First-principles data

Crystal & Symmetry & Case & Functional & Result \\
\hline
ScCdGe & P6$_{3}$mc, hexagonal & - & DFT (PBEsol) & electronic density of states near the Fermi level (within about 0.2 eV) 0.416 states/eV per atom \\
MoVS$_{4}$ & P$\bar{6}$m2, hexagonal & +1% (0001) biaxial strain & DFT-LDA & electronic density of states near the Fermi level (within about 0.2 eV) 0.481 states/eV per atom; spin polarisation of the electronic states near the Fermi level -20.48 %; maximum spin magnetic moment on a single atom 0.356 Bohr magnetons \\